{"compound": "hexagonal Al3Y", "space_group": "#194", "system": "Al on the Y site (Al_{Y})", "method": "r2SCAN + dilute-defect thermodynamics", "remark": "not checked against measurements", "effective formation energy at low temperature (stoichiometric crystal) [eV]": 1.67}
{"compound": "orthorhombic HfSi", "space_group": "#62", "system": "missing Hf atom (v_{Hf})", "method": "PBEsol + dilute-defect thermodynamics", "remark": "not checked against measurements", "effective formation energy at low temperature (stoichiometric crystal) [eV]": 2.29}
{"compound": "cubic CoSi2", "space_group": "#225", "system": "Co on the Si site (Co_{Si})", "method": "RPBE + dilute-defect thermodynamics", "remark": "not checked against measurements", "effective formation energy at low temperature (stoichiometric crystal) [eV]": 2.16}
{"compound": "tetragonal Os2Al3", "space_group": "#139", "system": "Os on the Al site (Os_{Al}), Al 2a site", "method": "RPBE + dilute-defect thermodynamics", "remark": "not checked against measurements", "effective formation energy at low temperature (stoichiometric crystal) [eV]": 1.29}
{"compound": "trigonal Ni2Al3", "space_group": "#164", "system": "Ni self-interstitial (Ni_{i})", "method": "r2SCAN + dilute-defect thermodynamics", "remark": "not checked against measurements", "effective formation energy at low temperature (stoichiometric crystal) [eV]": 0.61}
{"compound": "RuAl", "space_group": "Pm-3m", "system": "Al vacancy", "method": "RPBE + dilute-defect thermodynamics", "remark": "not checked against measurements; it's magnetic in only some functionals", "effective formation energy at low temperature (stoichiometric crystal) [eV]": 3.12}
{"compound": "OsAl", "space_group": "Pm-3m", "system": "interstitial Al", "method": "RPBE + dilute-defect thermodynamics", "remark": "not checked against measurements; a host atom left its site as it relaxed; may not be converged with the cell's size", "effective formation energy at low temperature (stoichiometric crystal) [eV]": 5.80}
{"compound": "cubic Al2Lu", "space_group": "#227", "system": "Al on the Lu site (Al_{Lu})", "method": "PBEsol + dilute-defect thermodynamics", "remark": "not checked against measurements", "effective formation energy at low temperature (stoichiometric crystal) [eV]": 1.53}
{"compound": "orthorhombic YSi", "space_group": "#63", "system": "missing Y atom (v_{Y})", "method": "RPBE + dilute-defect thermodynamics", "remark": "not checked against measurements", "effective formation energy at low temperature (stoichiometric crystal) [eV]": 1.93}
{"compound": "trigonal Cu2Al3", "space_group": "#164", "system": "Al self-interstitial (Al_{i})", "method": "r2SCAN + dilute-defect thermodynamics", "remark": "not checked against measurements", "effective formation energy at low temperature (stoichiometric crystal) [eV]": 1.42}
{"compound": "tetragonal Al3Hf", "space_group": "#139", "system": "missing Al atom (v_{Al}), 2b sublattice of Al, Strukturbericht D0_22", "method": "PBEsol + dilute-defect thermodynamics", "remark": "not checked against measurements", "effective formation energy at low temperature (stoichiometric crystal) [eV]": 2.22}
{"compound": "cubic NiSi2", "space_group": "#225", "system": "missing Si atom (v_{Si})", "method": "PBEsol + dilute-defect thermodynamics", "remark": "not checked against measurements; the real crystal may never be dilute in its defects", "effective formation energy at low temperature (stoichiometric crystal) [eV]": 0.78}
{"compound": "orthorhombic ZrSi", "space_group": "#63", "system": "Zr on the Si site (Zr_{Si})", "method": "RPBE + dilute-defect thermodynamics", "remark": "not checked against measurements", "effective formation energy at low temperature (stoichiometric crystal) [eV]": 4.95}
{"compound": "tetragonal Zr2Si", "space_group": "#140", "system": "Si self-interstitial (Si_{i})", "method": "RPBE + dilute-defect thermodynamics", "remark": "not checked against measurements", "effective formation energy at low temperature (stoichiometric crystal) [eV]": 3.77}
{"compound": "orthorhombic PtSi", "space_group": "#62", "system": "Si self-interstitial (Si_{i})", "method": "PBEsol + dilute-defect thermodynamics", "remark": "not checked against measurements; the crystal distorts easily, so it may depend on the cell; a host atom left its site as it relaxed", "effective formation energy at low temperature (stoichiometric crystal) [eV]": 4.41}
{"compound": "Al2La", "space_group": "Fd-3m", "system": "off-center Al on La's site", "method": "PBEsol + dilute-defect thermodynamics", "remark": "not checked against measurements", "effective formation energy at low temperature (stoichiometric crystal) [eV]": 1.52}
{"compound": "cubic Mo3Si", "space_group": "#223", "system": "Si on the Mo site (Si_{Mo})", "method": "r2SCAN + dilute-defect thermodynamics", "remark": "not checked against measurements", "effective formation energy at low temperature (stoichiometric crystal) [eV]": 1.95}
{"compound": "rhombohedral Al5Mo", "space_group": "#167", "system": "Al on the Mo site (Al_{Mo})", "method": "PBEsol + dilute-defect thermodynamics", "remark": "not checked against measurements", "effective formation energy at low temperature (stoichiometric crystal) [eV]": 0.93}
{"compound": "HfAl", "space_group": "Cmcm", "system": "interstitial Al", "method": "r2SCAN + dilute-defect thermodynamics", "remark": "not checked against measurements", "effective formation energy at low temperature (stoichiometric crystal) [eV]": 3.32}
{"compound": "tetragonal Al3Ta", "space_group": "#139", "system": "missing Al atom (v_{Al}), 2b sublattice of Al, Strukturbericht D0_22", "method": "PBEsol + dilute-defect thermodynamics", "remark": "not checked against measurements", "effective formation energy at low temperature (stoichiometric crystal) [eV]": 1.49}
{"compound": "tetragonal Al3Ti", "space_group": "#139", "system": "missing Al atom (v_{Al}), Al site, Wyckoff position 4d, Al3Ti-type (D0_22)", "method": "RPBE + dilute-defect thermodynamics", "remark": "not checked against measurements", "effective formation energy at low temperature (stoichiometric crystal) [eV]": 2.38}
{"compound": "cubic Al2Y", "space_group": "#227", "system": "missing Y atom (v_{Y})", "method": "PBEsol + dilute-defect thermodynamics", "remark": "not checked against measurements", "effective formation energy at low temperature (stoichiometric crystal) [eV]": 1.90}
{"compound": "tetragonal Ru2Al3", "space_group": "#139", "system": "Ru self-interstitial (Ru_{i})", "method": "r2SCAN + dilute-defect thermodynamics", "remark": "not checked against measurements", "effective formation energy at low temperature (stoichiometric crystal) [eV]": 6.34}
{"compound": "orthorhombic TiSi2", "space_group": "#70", "system": "Ti on the Si site (Ti_{Si}), a shortest, b intermediate, c longest", "method": "PBEsol + dilute-defect thermodynamics", "remark": "not checked against measurements", "effective formation energy at low temperature (stoichiometric crystal) [eV]": 2.48}